First-principles data

RPBE run on Zn diffusion along the coincidence interface of Ru(0001) with Si-terminated 3C-SiC(111), matched at 4:3 surface cells, rotated by 30°, SiC strained by 1.4% and 1.4% (remark: the same calculation in r2SCAN missed its lab check; an idealized interface) finished: relative energy of substitutional Zn, referenced to the most stable Zn state there = 0.00 eV, ΔE(Zn_Ru–V_Ru) vs. the lowest-energy Zn configuration there = 1.76 eV, ΔE of the Zn interstitial or interstitialcy vs. the most stable Zn configuration there = 2.87 eV